Calculated properties

CdHg2TeSSe (space group P21) was studied in PBE0-1/3 (remark: doubtful: it includes the strain energy of another functional's geometry), where its energy of mixing from CdHg2S2Se and CdHg2Te2Se in the Cmc21 structure equals 7.833 meV/atom.